Calculated properties

ScGaTi2NbSbO12 (space group Cmm2) (no spin) was studied in r²SCAN, where its density ρ equals 5.17 g/cm3 and its atomization energy per atom equals 6.09 eV/atom.
Within r²SCAN, TlPd2Fe6LaSb24 (space group R-3, No. 148) is found to have a density ρ of 8.09 g/cm3, a ΔE vs. competing phases of 23 meV atom⁻¹ and an atomization energy per atom of 3.17 eV/atom.
Within r²SCAN, SiB2S3 (space group Im-3, No. 204) is found to have a density ρ of 1.89 g/cm3, a ΔE vs. competing phases of 25 meV atom⁻¹ and an atomization energy per atom of 4.87 eV/atom.
Within r²SCAN, Sn2SbTe2 (space group R3m, No. 160) is found to have a density ρ of 6.20 g/cm3, a ΔE vs. competing phases of 12 meV atom⁻¹ and an atomization energy per atom of 2.92 eV/atom.
strontium selenite (space group P21/m, No. 11) was studied in r2SCAN+rVV10, where its density ρ equals 4.76 g/cm3, its ΔE vs. competing phases equals -134 meV atom⁻¹ and its atomization energy per atom equals 4.75 eV/atom.
calcium pyrotantalate (space group Fd-3m, No. 227) was studied in r²SCAN, where its density ρ equals 6.48 g/cm3, its ΔE vs. competing phases equals 15 meV atom⁻¹ and its atomization energy per atom equals 6.95 eV/atom.
AlTi2O (space group P63/mmc, No. 194) was studied in r²SCAN, where its density ρ equals 4.50 g/cm3, its ΔE vs. competing phases equals 64 meV atom⁻¹, its atomization energy per atom equals 5.55 eV/atom and its density of states at the Fermi level equals 0.60 per eV per atom.
Within r2SCAN+rVV10, CsLiZn2Te3 (space group P42/mmc) is found to have a density ρ of 4.95 g/cm3, a ΔE vs. competing phases of 78 meV atom⁻¹ and an atomization energy per atom of 2.72 eV/atom.
ordered Rb0.75K0.25BaTiNbO6 (space group Cm, No. 8) was studied in r²SCAN, where its density ρ equals 5.60 g/cm3, its ΔE vs. competing phases equals 16 meV atom⁻¹ and its atomization energy per atom equals 6.16 eV/atom.
Within LDA, TiScH3 (space group P4/nmm, No. 129) is found to have a density ρ of 3.59 g/cm3, a ΔE vs. competing phases of 61 meV atom⁻¹ and a density of states at the Fermi level of 0.37 per eV per atom.
MnSr2Te6 (space group Amm2, No. 38) was studied in r2SCAN+rVV10, where its density ρ equals 5.69 g/cm3, its ΔE vs. competing phases equals 88 meV atom⁻¹, its atomization energy per atom equals 3.44 eV/atom and its density of states at the Fermi level equals 0.15 per eV per atom.
Within r²SCAN, TiNi7BeGa3 (space group P2/m) is found to have a density ρ of 8.24 g/cm3, a ΔE vs. competing phases of 105 meV atom⁻¹, an atomization energy per atom of 4.46 eV/atom and a density of states at the Fermi level of 0.69 per eV per atom.